First-principles data

Crystal, Space group, Case, Method, Remark, ⁹¹Zr quadrupole coupling constant C_Q [MHz], Voronoi atomic spin population ρ [electrons]
monoclinic ZrO2, P21/c, "Y on Zr's site, charge 0, spin 1/2, about C1 symmetry, nucleus: Zr with 7 O at 2.06 to 2.19 Å, 2.19 Å from the atom with the most spin", DD-PBE0 on HSE06 geometries, "a lower, rearranged state exists", -27.3, -0.014